First-principles data

Al2PSb (#160), -4.5% biaxial strain parallel to (10-10); PBEsol; strain energy Es: 42.36 meV atom⁻¹; average in-plane normal stress (+ tensile, − compressive): -6.061 GPa